1. wurtzite GaN alloyed with Sc at 50% of the cation sites, (0001) film at +2% biaxial strain, one quasi-random Ga24Sc24N48 cell, lowest unconstrained path found for polarization reversal in 48 formula units: r²SCAN+rVV10 (remark: not checked against measurements) ferroelectric switching energy barrier 43.5 meV per formula unit
2. wurtzite AlN doped with Sc (50% of all cation sites), with the dopants filling adjacent c-planes in sequence, stress-free, Al24Sc24N48 cell, lowest unconstrained path found for polarization reversal in 48 formula units: r²SCAN+rVV10 (remark: not checked against measurements; the path passes a structure below both polar states; its saddle is one of uniform reversal) ferroelectric switching energy barrier 35.4 meV per formula unit
3. wurtzite GaN alloyed with B at 16.7% of the cation sites, (0001) film at +1% biaxial strain, one quasi-random Ga40B8N48 cell, uniform polarization reversal through the layered hexagonal structure: HSE06 on r²SCAN+rVV10 geometries (remark: not checked against measurements) ferroelectric switching energy barrier 383.7 meV per formula unit
4. polar orthorhombic (Pca21) HfO2 with La on 6.25% of the cation sites, Gd on 6.25% of the cation sites and compensating vacancies on 3.12% of the O sites, stress-free, one quasi-random Hf28La2Gd2O62 cell, lowest unconstrained path found for polarization reversal in 32 formula units: HSE06 on r²SCAN+rVV10 geometries (remark: not checked against measurements) ferroelectric switching energy barrier 15.0 meV per formula unit
5. Te-alloyed polar Pca2₁ ZrO2 with Te on 12.5% of cation sites, stress-free, one quasi-random Zr28Te4O64 cell, lowest unconstrained path found for polarization reversal in 32 formula units: GGA-PBEsol (remark: not checked against measurements) ferroelectric switching energy barrier 50.3 meV per formula unit
6. Pca2₁ Hf0.5Zr0.5O2 with 6.25% Y on cation sites, compensated by vacancies on 1.56% of O sites, (111) film at -2% biaxial strain, one quasi-random Hf15Zr15Y2O63 cell, lowest unconstrained path found for polarization reversal in 32 formula units: HSE06 on r²SCAN+rVV10 geometries (remark: not checked against measurements) ferroelectric switching energy barrier 36.2 meV per formula unit
7. Pca2₁ Hf0.5Zr0.5O2 with 6.25% Ga on cation sites, compensated by vacancies on 1.56% of O sites, (111) film at +1% biaxial strain, one quasi-random Hf15Zr15Ga2O63 cell, uniform polarization reversal through the tetragonal structure: GGA-PBEsol (remark: not checked against measurements; the tetragonal structure is distorted) ferroelectric switching energy barrier 41.1 meV per formula unit, reaction energy of polarization switching, E_final − E_initial, without dopant rearrangement 32.9 meV per formula unit, P_s = ΔP/2 along the c axis 43.7 μC/cm²
8. Pca2₁ Hf0.5Zr0.5O2 with 3.12% Mg on cation sites, compensated by vacancies on 1.56% of O sites, (001) film at 0% biaxial strain, one quasi-random Zr16Hf15MgO63 cell, uniform polarization reversal through the tetragonal structure: DFT-LDA (remark: not checked against measurements) ferroelectric switching energy barrier 45.9 meV per formula unit, reaction energy of polarization switching, E_final − E_initial, without dopant rearrangement 9.7 meV per formula unit, P_s = ΔP/2 along the c axis 52.2 μC/cm²
9. wurtzite Al0.75Sc0.25N alloyed with Y at 8.33% of the cation sites, (0001) film at -1% biaxial strain, one quasi-random Al32Sc12Y4N48 cell, lowest unconstrained path found for polarization reversal in 48 formula units: GGA-PBEsol (remark: not checked against measurements) ferroelectric switching energy barrier 63.2 meV per formula unit
10. Pca2₁ Hf0.5Zr0.5O2 with 12.5% Er on cation sites, compensated by vacancies on 3.12% of O sites, stress-free, one quasi-random Hf14Zr14Er4O62 cell, uniform polarization reversal with oxygen crossing the cation planes, through Pbcm: GGA-PBEsol (remark: not checked against measurements) ferroelectric switching energy barrier 164.8 meV per formula unit, reaction energy of polarization switching, E_final − E_initial, without dopant rearrangement 19.4 meV per formula unit, P_s = ΔP/2 along the c axis 70.3 μC/cm²
11. polar orthorhombic (Pca21) ZrO2 with Y on 12.5% of the cation sites, Ti on 6.25% of the cation sites and compensating vacancies on 3.12% of the O sites, stress-free, one quasi-random Zr26Y4Ti2O62 cell, uniform polarization reversal with oxygen crossing the cation planes, through Pbcm: r²SCAN+rVV10 (remark: not checked against measurements; the polar phase is strongly distorted) ferroelectric switching energy barrier 134.6 meV per formula unit, reaction energy of polarization switching, E_final − E_initial, without dopant rearrangement 39.3 meV per formula unit, P_s = ΔP/2 along the c axis 70.5 μC/cm²
12. polar orthorhombic (Pca21) ZrO2 with Ge on 6.25% of the cation sites, (111) film at -2% biaxial strain, one quasi-random Zr30Ge2O64 cell, uniform polarization reversal with oxygen crossing the cation planes, through Pbcm: DFT-LDA (remark: not checked against measurements) ferroelectric switching energy barrier 108.6 meV per formula unit, reaction energy of polarization switching, E_final − E_initial, without dopant rearrangement -12.5 meV per formula unit, P_s = ΔP/2 along the c axis 72.9 μC/cm²